Calculated properties

r2SCAN gives S substitution for Al at the (112)[1-10] symmetric tilt GB in CuAl2 (θ phase) (Γ = 1/0.83 atoms/nm²) (remark: not checked against measurements; the fracture surfaces are metastable) a Rice-Wang ΔW_sep per solute, most favorable free-surface site on either side of the fracture (< 0 embrittling) of -1.76 eV, a change in work of separation per unit area (solute at its most stable site on either fracture surface) of -0.34 J/m² and a ΔE_seg,surf vs substitutional site in bulk CuAl2, most stable site on either fracture surface, negative if bound of -2.19 eV.
a collision-limit estimate on ωB97M(2)//PBE0-D3(BJ) predicts that the gas-phase reaction PtCp2 → PtCp + Cp (remark: not checked against measurements) has a common logarithm of an upper bound on the high-pressure-limit rate constant in s⁻¹ at 200 °C of -19.8, a common logarithm of an upper bound on the high-pressure-limit rate constant in s⁻¹ at 300 °C of -12.7 and a common logarithm of an upper bound on the high-pressure-limit rate constant in s⁻¹ at 400 °C of -7.7.